Computed values

SrGaAlSe4 (space group P4/nbm) / r2SCAN+rVV10 / modulus of elasticity in shear: 22.7 GPa / Young's modulus E: 56.3 GPa / Poisson coefficient: 0.24 / volumetric mass density: 4.48 g/cm^3 / incompressibility K: 35.2 GPa / universal anisotropy index (5G_V/GR + KV/KR − 6): 0.36
2H-NbS2 (space group P63/mmc) / r2SCAN+rVV10 / S quadrupolar coupling magnitude: 2.64 MHz / position of the highest-frequency peak in the sulfur NQR spectrum: 1.32 MHz
RuCrCaP2 (space group I-4m2) / r²SCAN / compression modulus: 97 GPa
PtSr2 (space group Pnnm) / r²SCAN / stiffness coefficient c44: 17.2 GPa / stiffness coefficient c55: 13.3 GPa / stiffness coefficient c66: 22.4 GPa
C15H11ClN4 (space group P-1) / r2SCAN+rVV10 / E_form: 0.03 eV atom⁻¹
CaSr2Ge2N2 (space group P21/m) / r²SCAN / Fermi-level DOS projected onto Sr 4d orbitals (per eV per Sr atom): 0.14 / Fermi-level DOS projected onto Ca 3d orbitals (per eV per Ca atom): 0.059 / Fermi-level DOS projected onto Ge 4s orbitals (per eV per Ge atom): 0.009 / Fermi-level DOS projected onto Ge 4p orbitals (per eV per Ge atom): 0.22 / Fermi-level DOS projected onto N 2p orbitals (per eV per N atom): 0.084
CaZrP2O8 (space group Pnma) / r²SCAN / average volume per atom: 12.8 A^3/atom
Ga2Au2ZrSc (space group P-6m2) / r²SCAN / wavelength at the reflectance minimum: 470 nm / R at the reflectance dip: 43 %
MnBiSe2I (space group C2/m) / r2SCAN+rVV10 / occupied Se 4p band center relative to the valence band maximum: -2.65 eV / number of electrons in occupied 5p states per I atom: 5.5 / occupied I 5p band center relative to the valence band maximum: -2.41 eV
PtLa3O7 (space group Cmcm) / r²SCAN / modulus of elasticity in shear: 55.8 GPa / Young's modulus E: 145 GPa / Poisson coefficient: 0.30 / volumetric mass density: 7.52 g/cm^3 / incompressibility K: 114 GPa / universal anisotropy index (5G_V/GR + KV/KR − 6): 0.65
(C4H4N2)(C4H4O4) (space group P-1) / HSE06 / calculated direct gap Eg^dir: 4.45 eV / calculated band gap with SOC: 4.40 eV
Sn2CuPt4Ba (space group R-3m) / r²SCAN (remark: metallic, and in good metals electrons carry most of the heat) / Pugh's ductility index (B/G): 3.92 / speed of longitudinal sound waves: 3.27 km/s / shear sound velocity: 1.43 km/s / average sound speed v_avg: 1.61 km/s / T_Debye: 175 K / κ_min: 0.45 W m-1 K-1